Computed values

SiH2(NHtBu)2 adsorbed on hydroxylated bixbyite Y2O3(111), with 3.1 bridging OH per nm² (coverage 0.52 per nm², intact) was studied in r²SCAN+rVV10, where its energy cost of deforming the surface to its adsorbed geometry equals 0.61 eV, its ΔE_def of the adsorbate equals 1.98 eV, its adsorbate-slab interaction energy, excluding deformation energies equals -4.73 eV and its nonlocal dispersion contribution to the adsorption energy equals -0.74 eV.

an O vacancy holding one H in amorphous In-Zn oxide (In:Zn = 1:3) (mean over 10 sites with 1 In + 3 Zn around the site, Fermi level at the conduction band minimum, against ½O2 and ½H2) was studied in HSE06 (remark: a learned potential made the glass; not checked against measurements; some of its traps are shallow in r2SCAN, and may ionise in a larger cell), where its charged-state formation energy (q = -1) equals 4.83 eV.

Within rev-vdW-DF2, TiBr4 on Al-terminated gamma-TiAl(110) is found to have a minimum Ti-Ti bond length between adsorbate and surface of 2.79 angstrom, a d_min(Ti–Al), adsorbate Ti to surface Al of 2.98 angstrom, a d_min(Br–Al), adsorbate Br to surface Al of 2.51 angstrom and an intra-adsorbate Ti–Br bond length of 2.62 angstrom.

Within scalar-relativistic Hartree-Fock, an isolated pair of neutral Pd and Hg atoms (lowest electronic state found, spin-unrestricted) (remark: unlike r2SCAN's) is found to have a number of unpaired electrons (n_α − n_β) at r = 0.5 Å of 2, a number of unpaired electrons (n_α − n_β) at r = 1.2 Å of 4, a number of unpaired electrons (n_α − n_β) at r = 1.3 Å of 2 and a number of unpaired electrons (n_α − n_β) at r = 1.4 Å of 2.